Hf4IrAuSi4 (space group P4/m) / LDA (remark: doubtful: it includes the strain energy of another functional's geometry) / formation enthalpy -0.86 eV atom⁻¹
ordered In0.4Al0.6As (space group Cm) / PET-MAD-S 1.6 (machine-learned potential) / formation enthalpy -0.51 eV atom⁻¹
CuInSeS (space group Cc) / LDA / formation enthalpy -0.52 eV atom⁻¹
Ti6P2O (space group C2/m) / mBEEF (remark: doubtful: it includes the strain energy of another functional's geometry) / formation enthalpy -1.35 eV atom⁻¹
NiAlP (space group F-43m) / MACE-MPA-0 (machine-learned potential) / formation enthalpy -0.51 eV atom⁻¹
La2Y2AlGa3 (space group P-4m2) / revTPSS (remark: doubtful: it includes the strain energy of another functional's geometry) / formation enthalpy -0.56 eV atom⁻¹
Co8C3N (space group C2/m) / PET-OMat-S (machine-learned potential) / formation enthalpy 0.06 eV atom⁻¹
Cs2I3BrF2 (space group I4mm) / r²SCAN / formation enthalpy -1.61 eV atom⁻¹
Cs2ZrCl4Br2 (space group C2/m) / MACE-MPA-0 (machine-learned potential) / formation enthalpy -2.02 eV atom⁻¹
CsPS3 (space group Immm) / MS2 / formation enthalpy -0.80 eV atom⁻¹
Hf3TaSb4 (space group R3) / PET-OMat-S (machine-learned potential) / formation enthalpy -0.38 eV atom⁻¹
SnBi2PbO6 (space group R3) / MACE-MPA-0+D3(BJ) (machine-learned potential) / formation enthalpy -1.51 eV atom⁻¹
PtPd3Bi8 (space group R-3) / r²SCAN / formation enthalpy -0.21 eV atom⁻¹
Co2Pt4CuAl (space group Cm) / GGA-PBEsol / formation enthalpy -0.22 eV atom⁻¹
Ba2Sr3Ca (space group Amm2) / HSE / formation enthalpy 0.03 eV atom⁻¹
triclinic RuP4 / LDA (remark: doubtful: it includes the strain energy of another functional's geometry) / formation enthalpy -0.53 eV atom⁻¹